Computed values

| Formula | Space group | Case | Theory | Distance from the K atom to its nearest neighbour, N (charge 0) [Å] | Displacement of the K atom from the lattice site (charge 0) [Å] | Distance from the K atom to its nearest neighbour, N (charge -1) [Å] | Displacement of the K atom from the lattice site (charge -1) [Å] | Distance from the K atom to its nearest neighbour, N (charge -2) [Å] | Displacement of the K atom from the lattice site (charge -2) [Å] |
|---|---|---|---|---|---|---|---|---|---|
| Al7BN8 | Cm | K(B) center, an ordered alloy | HSE06 hybrid DFT | 2.38 | 0.06 | 2.36 | 0.11 | 2.44 | 0.12 |